Simulation summary

formula & symmetry & method & volume per atom [Å^3/atom] \\
\hline
M'-type thulium tantalate & - & DFT-r2SCAN & 11.8 \\
Al8Hf3Ir4 & Fm-3m & DFT-r2SCAN & 15.6 \\
Be5Co3 & Cmmm & DFT-r2SCAN & 8.3 \\
Nb2W5 & R-3m & DFT-r2SCAN & 16.4 \\